Computed values

| formula | symmetry | method | result |
|---|---|---|---|
| CsCuUSe3 | Cmcm | r²SCAN+rVV10 | magnitude of e²qQ/h at the Cu site 3.09 MHz; maximum copper nuclear quadrupole resonance (NQR) frequency 1.60 MHz |
| SrMgAg4In2 | R-3m | r2SCAN | magnitude of e²qQ/h at the Mg site 1.23 MHz; maximum magnesium nuclear quadrupole resonance (NQR) frequency 0.368 MHz; zz component of the In electric-field-gradient tensor in its principal axis system 4.38 ×10²¹ V/m²; EFG asymmetry (In) 0.00; magnitude of e²qQ/h at the In site 81.8 MHz; maximum indium nuclear quadrupole resonance (NQR) frequency 13.6 MHz |
| Fe6GaGe | P4/mmm | r2SCAN | magnitude of e²qQ/h at the Ge site 0.549 MHz; maximum germanium nuclear quadrupole resonance (NQR) frequency 0.091 MHz |
| EuCoAs2 | Cmcm | r2SCAN | magnitude of e²qQ/h at the Co site 27.5 MHz; maximum cobalt nuclear quadrupole resonance (NQR) frequency 5.86 MHz |
| Ba2SrLaS4 | P2/m | r²SCAN+rVV10 | magnitude of e²qQ/h at the La site 13.4 MHz; maximum lanthanum nuclear quadrupole resonance (NQR) frequency 2.86 MHz |
| LaMnSi2 | Cmcm | r2SCAN | magnitude of e²qQ/h at the Mn site 8.43 MHz; maximum manganese nuclear quadrupole resonance (NQR) frequency 2.52 MHz |
| KBaBiO4 | I4mm | r2SCAN | magnitude of e²qQ/h at the Ba site 37.1 MHz; maximum barium nuclear quadrupole resonance (NQR) frequency 18.5 MHz; zz component of the Bi electric-field-gradient tensor in its principal axis system -44.2 ×10²¹ V/m²; EFG asymmetry (Bi) 0.00; magnitude of e²qQ/h at the Bi site 451 MHz; maximum bismuth nuclear quadrupole resonance (NQR) frequency 75.1 MHz |
| Na3GdBr3Cl3 | R3 | r²SCAN+rVV10 | magnitude of e²qQ/h at the Br site 56.8 MHz; maximum bromine nuclear quadrupole resonance (NQR) frequency 31.1 MHz; zz component of the Cl electric-field-gradient tensor in its principal axis system 3.49 ×10²¹ V/m²; EFG asymmetry (Cl) 0.92; magnitude of e²qQ/h at the Cl site 6.89 MHz; maximum chlorine nuclear quadrupole resonance (NQR) frequency 3.90 MHz |